Mg3VO4 (Pm-3m), (1 0 0)-oriented surface by r2SCAN+U => surface formation energy 1.2 J m⁻²
Ta3Ru (P4/mmm), (1 0 3)-oriented surface by r²SCAN => surface formation energy 2.9 J m⁻²
Na2Cu3Se3 (Cmcm), (0 2 1)-oriented surface by r2SCAN+rVV10 => surface formation energy 0.3 J m⁻²
Cs2HgZn2SiTe6 (C2/c), (1 0 -1)-oriented surface by r2SCAN+rVV10 (remark: perhaps lowered by a distortion) => surface formation energy 0.3 J m⁻²
CaAsPO6 (P-6c2), (20-21)-oriented surface by r²SCAN => surface formation energy 0.8 J m⁻²
Zr8Tc (R-3), (10-10)-oriented surface by r²SCAN => surface formation energy 1.7 J m⁻²
Pt3Si2 (P21/m), (110) surface by r²SCAN => surface formation energy 1.1 J m⁻²
TlPb2Br5 (I4/mcm), (0 0 1)-oriented surface, different surface termination by r2SCAN+rVV10 (remark: may be polar) => surface formation energy 0.4 J m⁻²
In4Bi3 (Cmcm), (1 0 0)-oriented surface by r2SCAN+rVV10 => surface formation energy 0.5 J m⁻²
PbMg2O4 (Pbam), (1 1 1)-oriented surface by r²SCAN => surface formation energy 1.2 J m⁻²
Pd2Be17 (P-6m2), (10-12)-oriented surface by r²SCAN => surface formation energy 1.9 J m⁻²
molybdite (MoO3), (1 0 0)-oriented surface by r2SCAN+D4 => surface formation energy 0.2 J m⁻²
AgCu2Sc3Se6 (C2/m), (0 0 1)-oriented surface by r²SCAN (remark: may be polar) => surface formation energy 0.4 J m⁻²
Na4GaAlTa2O10 (Pmc2_1), (1 1 0)-oriented surface by r²SCAN => surface formation energy 1.1 J m⁻²
CuTaCOF6 (P2_13), (2 1 0)-oriented surface by r2SCAN+U+rVV10 => surface formation energy 0.1 J m⁻²
PtHg2 (P-3m1), (11-21)-oriented surface by r2SCAN+rVV10 (remark: perhaps lowered by a distortion) => surface formation energy 0.4 J m⁻²
MgZnSb4 (F222), (010) surface by r²SCAN (remark: may be polar) => surface formation energy 0.5 J m⁻²
LaBN2 (P21), (110) surface by r²SCAN => surface formation energy 1.1 J m⁻²
MgCdZn2P4 (P2_1), (0 0 1)-oriented surface by r²SCAN => surface formation energy 0.6 J m⁻²
CuAlAs4 (P4_1), (0 0 1)-oriented surface by r²SCAN (remark: may be polar) => surface formation energy 0.7 J m⁻²
RhBO3 (P6_322), (10-11)-oriented surface by r²SCAN => surface formation energy 1.6 J m⁻²
CuAlSi2As4 (I-4), (1 1 0)-oriented surface by r²SCAN (remark: perhaps lowered by a distortion) => surface formation energy 0.9 J m⁻²
YPt2Be2 (I4/mmm), (1 0 3)-oriented surface by LDA => surface formation energy 2.0 J m⁻²
Ca5Sb2Te2 (Cmce), (0 1 0)-oriented surface by r2SCAN+rVV10 => surface formation energy 0.7 J m⁻²
HfTi3O8 (Cm), (0 1 0)-oriented surface by r2SCAN+rVV10 => surface formation energy 1.0 J m⁻²
FeSn2 (I4/mcm), (1 1 2)-oriented surface by r²SCAN => surface formation energy 0.8 J m⁻²
CoPtP4 (P21/c), (001) surface, no spin by r²SCAN => surface formation energy 1.2 J m⁻²
Fe3Cu2Au3 (P4/mmm), (0 0 1)-oriented surface by r²SCAN => surface formation energy 1.4 J m⁻²
MgCd2ZnSb4 (Pc), (0 0 1)-oriented surface by r²SCAN => surface formation energy 0.4 J m⁻²
VReS4 (Pmma), (1 0 0)-oriented surface by r2SCAN+rVV10 => surface formation energy 0.2 J m⁻²
Zr2RhIrGeTe (Pmm2), (0 1 1)-oriented surface by r²SCAN (remark: may be polar) => surface formation energy 1.6 J m⁻²
In2GeS (I-42d), (2 1 1)-oriented surface by r²SCAN => surface formation energy 0.6 J m⁻²